First-principles data

With transition-state theory on HSE06-D3(BJ)//r2SCAN+rVV10 with a CCSD(T) cluster correction, we obtain for the etch step (*Si)3Si• + HCl(g) → (*Si)3SiCl + H(g) (the dangling bond taking Cl from HCl) on Si(111) capped by a monolayer of F, one on each topmost Si (1.15 nm² cell) (remark: this method missed its lab check on barriers; semilocal DFT tends to lower or remove radicals' barriers) a common logarithm of the reaction frequency per free site in s⁻¹ at 25 °C, gas supplied at 1 Torr of -9.3, a common logarithm of the reaction frequency per free site in s⁻¹ at 250 °C, gas supplied at 1 Torr of -3.6, a common logarithm of the reaction frequency per free site in s⁻¹ at 600 °C, gas supplied at 1 Torr of -0.3, a lg(k/s⁻¹) at 25 °C, reactant already adsorbed of -3.5 and a lg(k/s⁻¹) at 250 °C, reactant already adsorbed of 3.4.
Calculations on a substitutional Ge impurity at the N site in wurtzite AlN in P63mc, #186 (charge +1, spin 1, about Cs symmetry, nucleus: N with 4 Al at 1.87 to 1.91 Å, 3.14 Å from the atom with the most spin, mean of 2 alike) with DD-PBE0 on HSE06 geometries yield an isotropic part of the nitrogen-14 hyperfine tensor of 6.53 MHz, an axial part b of the ¹⁴N hyperfine interaction (A∥ = a_iso + 2b) of 2.07 MHz, a ¹⁴N nuclear quadrupole coupling constant of 0.30 MHz and a local spin population from Voronoi analysis of 0.077 electrons.
With PBE0-D3(BJ), we obtain for gaseous InMe2(SiCl3) an In-C bond length (central atom to ligand) of 2.150 Å, an In-Si bond length (central atom to ligand) of 2.602 Å, an IAO atomic charge at the In centre of 0.78 e and a QTAIM charge on the central In of 1.08 e.
Calculations on a C atom (bonded to 2 H, C and Al; one of 3 alike) of intact adsorbed AlEt3 on 4H-SiC(0001), with one OH on each top Si atom (coverage 1.02 per nm²) with HSE06 ΔSCF on r2SCAN+rVV10 geometries (remark: its lab check passed, but had no case like this; an idealized termination) yield a C 1s core ionization energy (relative to the vacuum level of the surface with no adsorbate, calibrated using one experimental peak) of 287.61 eV and an EB(C 1s) − EB(substrate C 1s) of -0.24 eV.
Calculations on the gas-phase dissociative ionization e⁻ + BiPh → Bi + Ph⁺ + 2 e⁻ with ωB97M-V//ωB97X-D3(BJ) (remark: not checked against measurements) yield an Eth (thermochemical, 0 K) of 10.40 eV.
Calculations on a regular Si-Si bond with added F near the interface of Si4O5N2 on Si(001) (1.0 Å into the Si from interface 1) with DFT-r2SCAN (remark: one site in one model; not checked against measurements) yield a F binding energy with respect to the isolated atom, Fermi energy at the valence-band edge of Si (positive if binding is favourable) of 4.92 eV and a binding energy Eb with respect to a free F atom (EF at Si mid-gap, Eb > 0 if bound) of 4.54 eV.
With rev-vdW-DF2, we obtain for the band of the rock of CH3 bonded to N (mixed with the antisymmetric N-C stretch of CH3 bonded to N; the 3rd highest in wavenumber of 4 such; 2 modes per cell) at the reacting site after the step Hf(NMe2)4 → Hf(NMe2)3* + NMe2* on bare Ru(0001) (1.0 nm² cell) (remark: not checked against measurements; the product may have lower forms) an IIR per cell (E ⊥ surface) of 0.1 km/mol.
With r2SCAN+rVV10, we obtain for a freestanding Hf0.5Zr0.5O2 membrane with (011) faces and 12 cation layers, derived from the polar oIII polymorph (Pca2_1) (polar axis c, Hf and Zr in alternate planes, with 1 × (F⁻ added on the positive face and O replaced by F on the negative face) per 37 Å² cell) (remark: not checked against measurements; the k-mesh can miss a band edge) an Eea relative to the bulk conduction-band edge (positively polarised face) of 4.12 eV and an Eea relative to the bulk conduction-band edge (negatively polarised face) of 1.93 eV.
Calculations on adsorbed SiCl3 on the Mo–Si-terminated t-MoSi2(110) surface (t = tetragonal) with rev-vdW-DF2 yield a net Bader charge of the adsorbate of -0.64 e, a ΔΦ_ads at an area of 1.25 nm² per adsorbate of 0.51 eV and a top harmonic vibrational frequency of the adsorbed species of 513 1/cm.
With ωB97M-V//ωB97X-D3(BJ), we obtain for the gas-phase dissociation MoO2(NMe2)⁻ → MoO2⁻ + NMe2 (remark: not checked against measurements) an energy of dissociation at 0 K of 3.36 eV.
Calculations on a substitutional F impurity at the O site in monoclinic HfO2 in P21/c, #14 (charge +1, on the O site with 3 Hf at 2.04 to 2.14 Å, atom: O with 4 Hf at 2.10 to 2.29 Å, 4.2 Å from the defect) with DFT-r2SCAN yield a ground-state Bader charge of O of -1.34 e and a Δq_Bader(O) relative to the pristine bulk of 0.01 e.
With PBEsol on HSE06 geometries, we obtain for a defect pair of a substitutional W impurity at the In site and an In vacancy in InGaZnO4 in P2/m, #10 (Ga and Zn ordered in rows, charge +2, spin 1, on the In site with 6 O at a mean 2.19 Å and the In site with 6 O at a mean 2.19 Å, about C2 symmetry, nucleus: In with 6 O at 2.11 to 2.22 Å, 2.22 Å from the atom with the most spin, mean of 2 alike) (remark: the isotropic part lacks core polarization) a ¹¹⁵In isotropic hyperfine constant of -53.7 MHz and an anisotropic ¹¹⁵In hyperfine interaction constant b (A∥ = a + 2b) of -0.54 MHz.